DFT results

Within r²SCAN, a neutral Sn-site vacancy (V_Sn) (site 1 of 2) in Sn2CdPb3Te6 [Pm] (24 atoms/cell) is found to have a density of states within about 0.4 eV of the Fermi energy of 0.233 states/eV per atom.
Within r2SCAN+SOC, a neutral Nb vacancy in VTa2NbC4 [R3m] (32-atom cell) is found to have a density of states within about 0.4 eV of the Fermi energy of 0.335 states/eV per atom.
Within PBEsol, a neutral Ag-site vacancy (V_Ag) in AgPt5 [P4/mmm] (24 atoms/cell) is found to have a density of states within about 0.4 eV of the Fermi energy of 1.301 states/eV per atom.
Within r²SCAN, a neutral As-on-Pd antisite (next to 3 As, 8 Pd and 1 Pt) in PtPd8As2 [P-1] (33-atom cell) is found to have a density of states within about 0.4 eV of the Fermi energy of 0.585 states/eV per atom.
Within HSE03, Al4TaSc [F-43m] is found to have a density of states within about 0.4 eV of the Fermi energy of 0.214 states/eV per atom.
Within HSE06, a neutral Sn-site vacancy (V_Sn) in Bi5Sn2Sr4 [P-1] (33 atoms/cell) is found to have a density of states within about 0.4 eV of the Fermi energy of 0.387 states/eV per atom.
A neutral Ga-site vacancy (V_Ga) (5-fold site) in Ga3AuBa2Ge4 [P-4m2] (30 atoms/cell) was studied in HSE06, where its density of states within about 0.4 eV of the Fermi energy equals 0.314 states/eV per atom.
Within LDA, ordered Mg0.5Zn1.5La [P4/mmm] is found to have a density of states within about 0.4 eV of the Fermi energy of 0.747 states/eV per atom.
Within HSE06, Nb4B2SnAs [P-6m2] is found to have a density of states within about 0.4 eV of the Fermi energy of 0.281 states/eV per atom.
Ba substituting for Cs in CsTcCl6 [R-3m] (1 in 4) was studied in r²SCAN (remark: doubtful: the average over energy may be far from the value at the Fermi level itself, and can even change the other way), where its density of states within about 0.4 eV of the Fermi energy equals 0.897 states/eV per atom.
Within PBEsol, InAgMg2Ba [Fmm2] is found to have a density of states within about 0.4 eV of the Fermi energy of 0.719 states/eV per atom.
Within PBEsol, double perovskite IrLuBa2O6 is found to have a density of states within about 0.4 eV of the Fermi energy of 0.408 states/eV per atom, a spin polarization near the Fermi level of -32.41 % and a largest atomic spin magnetic moment of 0.900 Bohr magnetons.
Zn6PdCo [P4/mmm] was studied in PBEsol, where its density of states within about 0.4 eV of the Fermi energy equals 0.512 states/eV per atom.
A neutral P-site vacancy (V_P) (4-fold site) in Cu2Y2P3 [P-1] (28 atoms/cell) was studied in r²SCAN, where its density of states within about 0.4 eV of the Fermi energy equals 0.182 states/eV per atom.
Within BEEF-vdW, tetragonal CrB [I41/amd] is found to have a density of states within about 0.4 eV of the Fermi energy of 0.666 states/eV per atom.
CaLaPd4Ge2 [P-6m2] was studied in HSE06, where its density of states within about 0.4 eV of the Fermi energy equals 0.460 states/eV per atom.
Within SG4, Ru20CuRh11Pt8 [P3m1] is found to have a density of states within about 0.4 eV of the Fermi energy of 1.160 states/eV per atom.
Ag6NbTa2 [R-3m] was studied in SOGGA, where its density of states within about 0.4 eV of the Fermi energy equals 0.357 states/eV per atom and its enthalpy of mixing ΔH_mix from the P6/mmm end members NbAg2 and TaAg2 equals -0.750 meV per atom.
Within HSE03, a neutral Rh-on-Ti antisite (Rh_Ti) in Rh3Ti2Mg [P4/mmm] (24 atoms/cell) is found to have a density of states within about 0.4 eV of the Fermi energy of 0.465 states/eV per atom.
O on the F site (O_F) in NbRb2F6 [P-3m1] (O doping level: 5.56%) was studied in r2SCAN-L (remark: doubtful: the cells may differ in a second way, such as a distortion that only some of them made, so their differences needn't come from the stated change), where its density of states within about 0.4 eV of the Fermi energy equals 0.040 states/eV per atom.
Within r2SCAN+rVV10, a neutral Ni vacancy (11-fold site) in Ni6HfGe4 [P-6m2] (33-atom cell) is found to have a density of states within about 0.4 eV of the Fermi energy of 0.489 states/eV per atom.
Within BEEF-vdW, Fe8Zn [I4/mmm] is found to have a density of states within about 0.4 eV of the Fermi energy of 0.942 states/eV per atom, a spin polarization near the Fermi level of -5.69 % and a largest atomic spin magnetic moment of 2.262 Bohr magnetons.
Within r²SCAN, Pt4SSe2Te5 [P3m1] is found to have a density of states within about 0.4 eV of the Fermi energy of 0.331 states/eV per atom.
Ga substituting for Co in CoNi3Al4 [C2/m] (1 in 4) was studied in PBEsol, where its density of states within about 0.4 eV of the Fermi energy equals 0.443 states/eV per atom, its total magnetization of the cell equals 0.000 Bohr magnetons and its largest atomic spin magnetic moment equals 0.000 Bohr magnetons.